Simulation summary

r2SCAN+rVV10 gives the reaction [C10H22Si]H* + RuO4 → [C10H22Si]ORuO2(OH)* at a full inhibitor layer of (dimethylamino)dimethyl(octyl)silane (bound by SiMe2(nOct)(NMe2) + H* → SiC10H23* + C2H7N; 2.8 per nm²) on amorphous SiO₂ surface with an OH density of 4.1 nm⁻² (in-plane cell area 1.45 nm²) (remark: not checked against measurements; one patch of a glass that a learned potential made; the reference layer relaxed to a lower form; the slab has a lower form) an apparent activation energy relative to the separated reactants of 0.45 eV, an activation barrier relative to the adsorbed state of 1.10 eV and an adsorbed-product state energy with respect to the isolated reactants of -1.34 eV.